crystal	space group	case	theory	result
Ga4As3Sb	R3m	-	r²SCAN	average volume per atom 24.3 Å3/atom
BaZn2PAs	P4mm	-	PET-MAD-S 1.6 (machine-learned potential)	formation energy per atom -0.73 eV per atom
ordered Cs0.75Rb0.25Cl	Cmmm	(001) in-plane biaxial strain of +2%, no out-of-plane cell relaxation	PET-OMat-S (machine-learned potential)	strain energy 3.372 meV per atom; average in-plane stress (σxx + σyy)/2 (tensile > 0) 0.717 GPa
Au5Ga	R32	-	MACE-MPA-0 (machine-learned potential)	average volume per atom 17.9 Å3/atom